Calculated properties

Crystal & Space group & Case & Method & Remark & Result \\
\hline
ScInN2 & R3m & - & GGA-PBEsol & - & hole eff. mass (directional harmonic avg.) 0.935 m₀; VRH shear modulus G 45.89 GPa; polycrystalline Young's modulus (Hill) 124.3 GPa; elastic stiffness constant C$_{11}$ 230.8 GPa; elastic stiffness constant C$_{12}$ 114.2 GPa \\
ordered Mg$_{0.6}$Zn$_{0.4}$Se & I$\bar{4}$m2, #119 & - & LDA & - & hole eff. mass (directional harmonic avg.) 0.364 m₀ \\
cubic perovskite CsHgF$_{3}$ & - & ε$_{biax}$ = -2.4% in the (111) plane & PBEsol+D3(BJ) & doubtful & hole eff. mass (directional harmonic avg.) 0.761 m₀ \\
ordered YTlS$_{0.5}$Se$_{1.5}$ & P3m1, #156 & - & rMGGAC & - & hole eff. mass (directional harmonic avg.) 0.331 m₀ \\
zinc metasilicate & R3c, #161 & - & r2SCAN+D3(BJ)-ATM & - & hole eff. mass (directional harmonic avg.) 1.982 m₀ \\
B2 C1 S1 & I$\bar{4}$2d, #122 & - & r²SCAN & - & hole eff. mass (directional harmonic avg.) 0.326 m₀ \\
H1 Li1 O3 Sc2 & Immm, #71 & - & r²SCAN & - & hole eff. mass (directional harmonic avg.) 0.744 m₀; VRH shear modulus G 111.0 GPa; polycrystalline Young's modulus (Hill) 273.4 GPa; Hill-averaged Poisson ratio 0.232; longitudinal sound speed in the polycrystalline material 8.929 km s⁻¹ \\
Mg4 Rb1 Sb3 & P4/mmm, #123 & - & GGA-PBEsol & - & hole eff. mass (directional harmonic avg.) 0.520 m₀; VRH shear modulus G 11.89 GPa; polycrystalline Young's modulus (Hill) 30.44 GPa; elastic stiffness constant C$_{11}$ 61.25 GPa; elastic stiffness constant C$_{12}$ 9.62 GPa \\
Cs2 Mg1 Pb1 S4 & I$\bar{4}$2m, #121 & - & LDA+SOC & - & hole eff. mass (directional harmonic avg.) 0.604 m₀ \\
magnesium tin nitride & Cm, #8 & - & LDA & doubtful & hole eff. mass (directional harmonic avg.) 1.438 m₀ \\
ordered BaAl$_{1.5}$Ga$_{0.5}$Te$_{4}$ & P$\bar{4}$2m, #111 & - & GGA-PBEsol & - & hole eff. mass (directional harmonic avg.) 0.297 m₀; maximum zone-centre vibrational frequency of the computational cell 350.9 cm⁻¹; enthalpy of mixing ΔH$_{mix}$ from the P4/nbm end members BaAl$_{2}$Te$_{4}$ and BaGa$_{2}$Te$_{4}$ 0.177 meV atom⁻¹; VRH shear modulus G 14.45 GPa; polycrystalline Young's modulus (Hill) 36.34 GPa; Hill-averaged Poisson ratio 0.258 \\
In1 Mg2 N4 P1 & Pmn2$_{1}$, #31 & - & GGA-PBEsol & doubtful & hole eff. mass (directional harmonic avg.) 1.595 m₀ \\
Be1 S5 Se3 Zn7 & P3m1, #156 & - & GGA-PBEsol & - & hole eff. mass (directional harmonic avg.) 0.389 m₀; VRH shear modulus G 34.14 GPa; polycrystalline Young's modulus (Hill) 88.88 GPa; elastic stiffness constant C$_{11}$ 122.2 GPa; elastic stiffness constant C$_{12}$ 55.51 GPa \\
Mg2CdZnS4 & P3m1 & - & r²SCAN & - & hole eff. mass (directional harmonic avg.) 0.644 m₀ \\
K2CdGeTe4 & I-4 & - & rMS-RPBEl & - & hole eff. mass (directional harmonic avg.) 0.685 m₀ \\
H6 Lu1 Rh1 & R$\bar{3}$m, #166 & - & GGA-PBEsol & - & hole eff. mass (directional harmonic avg.) 0.196 m₀; VRH shear modulus G 50.17 GPa; polycrystalline Young's modulus (Hill) 126.8 GPa; elastic stiffness constant C$_{11}$ 179.1 GPa; elastic stiffness constant C$_{12}$ 49.10 GPa \\